Ba6Ga5N [R-3c], Sn substituting for Ga (4-fold site), 1 in 10 by r²SCAN+SOC (remark: doubtful: it includes the strain energy of another functional's geometry) → substitution energy -0.33 eV
WV₂IrO₈ (tungsten vanadium iridium oxide) [Imm2] by HSE06 hybrid DFT (remark: doubtful) → calculated band gap 0.79 eV
K₃LaBr₆ (potassium lanthanum bromide) [R3̄], (112̄0) surface plane, 12.4 Å film by GGA-PBEsol → calculated smallest direct gap 3.139 eV
Sr2MgP2 [Cmc21] by GW (G0W0@HSE06) → calculated band gap 2.34 eV
intermetallic Ba₂GaBi₅ [I4mm], In_Ga, 1 in 4 by GGA-PBEsol → lattice constant a 7.003 Å, lattice constant c 10.57 Å, mean distance from the doped site to its 4 nearest neighbours 3.435 Å, change in volume per atom 1.316 %
ordered LaZn₂In₀.₂₅Ga₀.₇₅ [Fmm2] by r2SCAN meta-GGA → formation energy -0.46 eV/atom
MgTi₂Pt₂CuZn₂ [P4̄m2], neutral V_Pt (8-fold site), 32-atom cell by BEEF-vdW → density of states within about 0.4 eV of the Fermi level 0.619 states/eV per atom
MnCoFe2Pt4Pd2Ni2 [Pm] by GGA-PBEsol → density 13.98 g/cm³, mean distance to the nearest neighbour 2.555 Å, lattice constant a 4.603 Å, lattice constant b 2.687 Å, lattice constant c 12.83 Å, β of the conventional cell 90.57 °
TaRuRhGe (tantalum ruthenium rhodium germanide) [I4̄m2] by r²SCAN+D3(BJ) → volume 14.5 Å³/atom
BSF [Amm2], Cl_S, 1 in 8 by MS-B86bl (remark: doubtful: the moment doesn't fit the electron count, so bands are partly filled on this k-mesh) → net spin moment of the cell 0.564 μB, largest spin moment on one atom 0.090 μB
Ba₂YB₂O₆Cl [P2₁/m] by evGW0@r²SCAN → calculated widest gap near the Fermi level 6.335 eV, calculated gap between filled and empty levels 6.335 eV
YTiGe (yttrium titanium germanide) [I4/mmm], (100) surface plane, 4.0 Å film by SevenNet-0 (machine-learned potential) → surface energy 1.31 J/m2
dicobalt carbide [Pnnm], Sb_Co, 1 in 16 by r²SCAN+SOC → density of states within about 0.4 eV of the Fermi level 0.786 states/eV per atom
Ag2CdSiTe4 [I-42m], (100) surface, 9.4 Å film by r2SCAN meta-GGA → ionization potential 5.39 eV
In₂ZrF₆ (indium zirconium fluoride) [C2/m], (010) surface plane, 15.5 Å film by DFT-LDA → ionization potential 6.98 eV
V₂W₂CN₃ [Fmm2], neutral Vac_W, 24-atom cell by PBEsol+DMFT → largest lasting moment of a d shell in the paramagnet 0.490 μB, largest instantaneous moment of a d shell 1.763 μB